DFT results

V_O–F complex near the a-Hf₀.₅Zr₀.₅O₂/a-SiO₂ interface (within non-crystalline Hf₀.₅Zr₀.₅O₂, 0.3 Å from interface no. 1) was studied in HSE06 (remark: one site in one model; shallow levels aren't counted; includes a wider rearrangement of the stack; its depth differs with its charge), where its energetically favored charge state with the Fermi level at the top of the valence band of amorphous Hf₀.₅Zr₀.₅O₂ equals 1 e and its charge state of lowest formation energy at the conduction band minimum of amorphous Hf₀.₅Zr₀.₅O₂ equals -1 e.